{"formula": "Ag₂NaCsI₄", "sg": "I222, no. 23", "xc": "r2SCAN+rVV10", "volume [Å³ per atom]": 40.0}
{"formula": "Ni₅Li₂O₁₀", "sg": "C2/m, no. 12", "xc": "r2SCAN+U", "volume [Å³ per atom]": 9.8}
{"formula": "CuWTi₂", "sg": "Fm3̄m, no. 225", "xc": "r2SCAN", "volume [Å³ per atom]": 15.0}
{"formula": "Li6Ir2Ga", "sg": "R-3m", "xc": "r2SCAN", "volume [Å³ per atom]": 13.5}
{"formula": "CsNpBr4", "sg": "Cmcm", "xc": "r2SCAN+rVV10", "volume [Å³ per atom]": 40.0}
{"formula": "Pd₄ZrMg₅", "sg": "P4/mmm, no. 123", "xc": "r2SCAN", "volume [Å³ per atom]": 17.1}
{"formula": "Bi₂ZnHf₆", "sg": "P6̄2m, no. 189", "xc": "r2SCAN", "volume [Å³ per atom]": 21.8}
{"formula": "SnPbSrBr₆", "sg": "P4₂nm, no. 102", "xc": "r2SCAN+rVV10", "volume [Å³ per atom]": 37.4}
{"formula": "InCu₄", "sg": "Imma, no. 74", "xc": "r2SCAN", "volume [Å³ per atom]": 13.4}
{"formula": "Cu₂Pt₂Ni₅", "sg": "C2/m, no. 12", "xc": "r2SCAN", "volume [Å³ per atom]": 11.9}
{"formula": "HfOS (hafnium oxysulfide)", "sg": "P4/nmm, no. 129", "xc": "r2SCAN", "volume [Å³ per atom]": 13.5}
{"formula": "Rb2LaF6", "sg": "P-62m", "xc": "r2SCAN", "volume [Å³ per atom]": 17.9}